Simulation summary

Crystal, Case, Functional, Remark, Result
bare IrO2(110), "etch step Cl2(g) → 2 Cl (each on 1 Ir) (Cl2 breaking its Cl-Cl bond), 1.20 nm² cell", r²SCAN+rVV10, the saddle may be that of another motion, zero-point correction to the activation barrier (from the adsorbed state) 0.00 eV; zero-point correction to the transition-state energy (relative to the separated reactants) 0.03 eV
(0001) surface of LaF3, "ligand transfer F* + SiCl2(CH3)2 → Cl* + SiFCl(CH3)2, which hands Cl to a top La atom (originally bonded to 9 F), simulation cell with a 1.33 nm² cross-section parallel to the surface", r²SCAN+rVV10, other bonds change too, zero-point correction to the activation barrier (from the adsorbed state) 0.00 eV; zero-point correction to the transition-state energy (relative to the separated reactants) 0.02 eV; zero-point correction to the reaction energy (from the separated reactants to the separated products) 0.01 eV
α-cristobalite SiO2(101) with 4.9 Q3 silanols (single Si-OH) per nm², "reaction O-Ru(C5H5)(CO)2* + H2O → O-Ru(OH)(CO)2* + CpH (co-reactant's ligand exchange; following O-H* + RuCpEt(CO)2 → O-Ru(C5H5)(CO)2* + C2H6; the grafted Ru is bonded to one O of the surface), cell cross-section 1.63 nm² parallel to the surface", r²SCAN+rVV10, -, zero-point correction to the activation barrier (from the adsorbed state) -0.16 eV; zero-point correction to the transition-state energy (relative to the separated reactants) -0.04 eV; zero-point correction to the adsorption energy before reaction 0.12 eV; zero-point correction to the reaction energy (from the separated reactants to the separated products) 0.00 eV
Ru(0001) with 4.0 Cl/nm² on the terrace, "etch step *RuO + *Cl → RuOCl(g) (the Ru is an adatom, and takes Cl from the terrace), simulation cell with a 1.01 nm² cross-section parallel to the surface", r²SCAN+rVV10, -, zero-point correction to the activation barrier -0.01 eV
clean (-111)-oriented slab of monoclinic HfO2, "ligand transfer O* + MoF6 → O-MoF5* + F*, which hands F to a top Hf atom (originally bonded to 6 O), simulation cell with a 1.31 nm² cross-section parallel to the surface", r²SCAN+rVV10, -, zero-point correction to the activation barrier (from the adsorbed state) -0.02 eV; zero-point correction to the transition-state energy (relative to the separated reactants) 0.03 eV; zero-point correction to the adsorption energy before reaction 0.06 eV; zero-point correction to the reaction energy (from the separated reactants to the product) 0.04 eV
clean AlAs(110), "reaction Zn (adatom) + Al (top layer) → Zn (top layer) + Al (adatom) (an adatom's exchange into the top layer), 1.36 nm² cell", r²SCAN+rVV10, -, zero-point correction to the activation barrier -0.01 eV; zero-point correction to the reaction energy -0.02 eV
bare Si(001)-2×1 in a supercell containing four dimers, "reaction SiH4(g) → SiH3* + H* (dissociative adsorption) at the two atoms of one dimer (bare Si and bare Si), cell cross-section 1.18 nm² parallel to the surface", r²SCAN+rVV10, -, zero-point correction to the activation barrier (from the adsorbed state) -0.02 eV; zero-point correction to the transition-state energy (relative to the separated reactants) 0.02 eV; zero-point correction to the adsorption energy before reaction 0.04 eV; zero-point correction to the reaction energy (from the separated reactants to the product) 0.06 eV
β-Si3N4(0001) with OH and NH coverages of 6.0 and 6.0 nm⁻², "etch step (*N)2(*NH)Si(OH) + HCl(g) → (*N)2(*NH)SiCl + H2O(g) (HCl replacing OH), computational cell spanning 1.50 nm² in the surface plane", r²SCAN+rVV10, "the surface is metastable, as it has a lower form", zero-point correction to the activation barrier (from the adsorbed state) 0.07 eV; zero-point correction to the transition-state energy (relative to the separated reactants) 0.12 eV; zero-point correction to the adsorption energy before reaction 0.05 eV; zero-point correction to the reaction energy (from the separated reactants to the separated products) 0.03 eV